With DD-r2SCAN, we obtain for the Al–P complex (Al_Ge–P_Ge) in diamond-cubic Ge (space group Fd-3m, #227) (ground-state structure at each charge state q) a defect relaxation volume for q = 0 of -2.7 Å3, a slope of the defect formation energy versus biaxial strain in the (001) plane (tensile positive) for charge state 0 of 16 meV/%, a dE_f/dε for uniaxial stress ∥ [110] (ε > 0 in tension, q = 0, min. over orientations) of 6 meV/% and a strain derivative of the defect formation energy for uniaxial stress along [110] (tensile strain positive), charge state 0, maximum over defect orientations of 9 meV/%.
Calculations on the second transition state in the aqueous cleavage of the Zr-N bond of Zr(OH)3-NHZr(OH)3 (a cluster model of the oxidised surface of a nitride of Zr) by HF (3 further explicit waters, etchant at 1 mol/L, a path on which the metal first binds the new group; at this point: Zr-N breaks) with B3LYP-D4/C-PCM yield a d(Zr–N) for the bond to the leaving group of 3.378 Å and a magnitude of the imaginary wavenumber of 115 cm^-1.
With HSE06 (relaxed in HSE06) + transition-state theory with r2SCAN prefactors, we obtain for amorphous Ga-Zn-O (Ga:Zn = 2:1) containing one interstitial H2 molecule (averaged over sites lining the voids) (remark: a learned potential made the glass; not checked against measurements) a log10 of the rate per second for H2 converting to one H on a metal site and a hydroxyl, lowest-barrier path, charge 0, at 100 °C of 2.4.
With rev-vdW-DF2//r2SCAN+rVV10, we obtain for the reaction Ga* + 3 F* + HNMe2(g) → GaF2(NMe2)(g) + HF(g) at the added Ga atom (originally bonded to 6 F) on GaF3(01-12) with one added GaF3 unit (lateral cell area of 2.01 nm²) (remark: r2SCAN+rVV10 missed its lab check on which materials etch) an overall energy of reaction per atom etched of 2.34 eV.